First-principles data

formula & space group & system & method & result \\
\hline
Rb$_{2}$ZrCl$_{2}$I$_{4}$ (001) & #12 & 6.4-Å-thick slab & HSE & calculated smallest direct gap 2.998 eV \\
Mg$_{2}$Pb$_{2}$SnS$_{5}$ & #160 & - & HSE & calculated smallest direct gap 1.238 eV \\
CsLaTe$_{2}$ (11$\bar{2}$0) & #166 & 11.7-Å-thick slab & HSE & calculated smallest direct gap 2.046 eV \\
ScBi4SbTe9 & Cm & sheet, 2 layers & HSE06+D3(BJ) & calculated smallest direct gap 1.178 eV \\
HfNAt & #59 & isolated sheet, 1L & sX-LDA & calculated smallest direct gap 1.602 eV \\
HfZr$_{3}$Se$_{8}$ & #166 & isolated sheet, 1L & HSE06+D3 & calculated smallest direct gap 1.178 eV; hole mass (harmonic mean over directions) 0.195 m_e \\
PtTeSe4 & P-1 & sheet, 1 layer & HSEsol & calculated smallest direct gap 1.187 eV \\
Mg5S4Se & I4/mmm & (100) surface, 7.4 Å film & HSE & calculated smallest direct gap 2.079 eV \\